Simulation summary

RPBE//r2SCAN+rVV10 predicts that the etch step (*Si)(*SiH)SiF2 + H2O(g) → (*SiH)SiF2(OH) + *SiH (H2O breaking the Si-Si back bond; once the site has reacted with 1 HF) on slab of Si(110) whose top-layer atoms are each capped with one H (A_cell = 1.25 nm²) (remark: not checked against measurements) has a binding energy of the reactant to the surface (negative if bound) of 0.01 eV and a ΔE (separated reactants → product) of -1.37 eV.

r2SCAN+rVV10 predicts that the reaction Al-O-H* + Hf(NMe2)4 → Al-O-Hf(NMe2)3* + HNMe2 (next cycle's ligand exchange; following O-H* + AlMe3 → O-AlMe2* + CH4 and then O-AlMe2* + H2O → O-AlMe(OH)* + CH4 and then O-AlMe(OH)* + H2O → O-Al(OH)2* + CH4; the grafted Al is bonded to one O and one OH of the surface) on α-cristobalite SiO2(101) with 4.9 single silanols per nm² (1.63 nm² cell) (remark: not checked against measurements) has a binding energy before reaction (negative if bound) of -2.14 eV and an energy of reaction from isolated reactants to isolated products, at the best site identified of -1.75 eV.

RPBE//r2SCAN+rVV10 gives the reaction SiCl2(g) + H* → SiHCl2* (insertion in a surface bond) at a surface Ge atom next to Si on hydrogen-covered silicon (001) 2×1 surface (in-plane supercell area 2.36 nm²) (remark: not checked against measurements) a binding energy before reaction (negative if bound) of 0.21 eV and a reaction energy ΔE, separated reactants → product of -1.20 eV.